DFT results

Task: estimate the r2SCAN meta-GGA result for PdCoAs [No. 129].
Answer: shear modulus 52.9 GPa, elastic modulus (E) 144 GPa, ν 0.36, density ρ 9.71 g/cm3, bulk modulus under hydrostatic loading 174 GPa and universal elastic anisotropy index 0.30

Q: What does r2SCAN+rVV10 give for SnAs4Te7 [No. 164]?
A: The N(E_F) including spin-orbit coupling is 0.017 per eV per atom.

Task: estimate the r2SCAN+U result for CrBiCaO5 [No. 61].
Answer: E_hull 24 meV atom⁻¹, density ρ 5.42 g/cm3 and spin-orbit-corrected formation energy per atom -2.116 eV/atom

Task: estimate the r2SCAN+U result for AgMnP2O7 [P21/c].
Answer: C46 -8.1 GPa

Q: What does r2SCAN meta-GGA give for RaTiF6 [R-3m]?
A: The radium electric field gradient (V_zz) is 11.1 ×10²¹ V/m², the asymmetry parameter of the electric field gradient at Ra is 0.00, the titanium electric field gradient (V_zz) is -1.41 ×10²¹ V/m², the asymmetry parameter of the electric field gradient at Ti is 0.00, the abs(C_Q) for Ti is 8.44 MHz and the maximum titanium nuclear quadrupole resonance (NQR) frequency is 1.81 MHz.

Task: estimate the r2SCAN+rVV10 result for Cu2TeCl6 [R-3].
Answer: average QTAIM atomic volume of Cu 15.3 Å3, average QTAIM atomic volume of Te 18.1 Å3 and average QTAIM atomic volume of Cl 27.1 Å3

Q: What does r2SCAN meta-GGA give for Ga3AgHf2 [No. 8]?
A: The PDOS(E_F) of hafnium 5d orbitals per eV per atom of Hf is 0.70, the PDOS(E_F) of silver 4d orbitals per eV per atom of Ag is 0.073, the PDOS(E_F) of gallium 4s orbitals per eV per atom of Ga is 0.021 and the PDOS(E_F) of gallium 4p orbitals per eV per atom of Ga is 0.14.

Task: estimate the r2SCAN+rVV10 result for InCe3Tl4S8 [No. 166].
Answer: N(E_F) including spin-orbit coupling 0.33 per eV per atom

Task: estimate the r2SCAN meta-GGA result for Au3MgCa2Ge4 [No. 115].
Answer: real part of the relative permittivity at 633 nm 1.2 and absorptive part ε_2 of the complex permittivity for 633 nm light 14

Task: estimate the r2SCAN meta-GGA result for GaPt4Fe3 [No. 47].
Answer: fractional change in magnetic moment per fractional change in volume 0.38 and bulk modulus under hydrostatic loading 209 GPa

Task: estimate the r2SCAN shifted to the HSE06 gap result for Nb3Mg2Bi3O14 [No. 166].
Answer: threshold energy for direct absorption of 1 per micrometer 3.69 eV, theoretical excess of the optical onset over the energy gap 0.25 eV, threshold energy for direct absorption of 10 per micrometer 3.91 eV, direct absorption coefficient at 589 nm 0.00 per μm and ideal solar cell efficiency η (thickness L = 0.5 μm, direct absorption) 0.6 %

Q: What does r2SCAN meta-GGA give for KSb4O6I [No. 191]?
A: The abs(C_Q) for Sb is 402 MHz, the maximum antimony nuclear quadrupole resonance (NQR) frequency is 121 MHz, the oxygen electric field gradient (V_zz) is 7.88 ×10²¹ V/m², the asymmetry parameter of the electric field gradient at O is 0.73, the abs(C_Q) for O is 4.88 MHz and the maximum oxygen nuclear quadrupole resonance (NQR) frequency is 1.35 MHz.